Crystal; Space group; Method; Intrinsic resistivity at 300 K [micro-ohm cm]
orthorhombic CuSbTe; Pmn2_1, #31; DFT (PBEsol); 31.0
ZrTi2PtO; I4/mcm; DFT (PBEsol); 62.5